First-principles data

h-BN, N_B-H_i pair, at the measured lattice, charge 0, spin 1/2, about Cs symmetry, nucleus: B with 3 N at 1.43 to 1.44 Å, 2.44 Å from the atom with the most spin, mean of 2 alike / DD-PBE0 on HSE06 geometries / isotropic hyperfine parameter a for ¹¹B: 12.4 MHz / dipolar hyperfine coupling T of ¹¹B (A∥ = a_iso + 2T): 2.72 MHz / C_Q(¹¹B): 3.66 MHz / Voronoi atomic spin population ρ: 0.018 electrons